DFT results

r2SCAN+rVV10 gives a single Ti adatom on a MoTe2 monolayer (remark: this method missed its lab check on barriers) an adatom migration barrier for hopping in the most favourable direction of 0.381 eV.
r2SCAN+rVV10 gives a single Bi adatom on the Ni(100) surface (remark: this method missed its lab check on barriers) an adatom migration barrier for hopping in the most favourable direction of 0.651 eV.